{"formula": "H4CoO2Br2", "sg": "C2/m", "case": "neutral interstitial krypton (Kr_i), 27-atom supercell", "xc": "r2SCAN meta-GGA", "net spin moment of the cell [μB]": 9, "largest spin moment on one atom [μB]": 2.620}
{"formula": "Ca3SiO", "sg": "Imma", "case": "chromium on the calcium site (Cr_Ca) (10-fold site), 16.7% Cr-doped", "xc": "GGA-PBEsol", "net spin moment of the cell [μB]": 4.016, "largest spin moment on one atom [μB]": 3.074}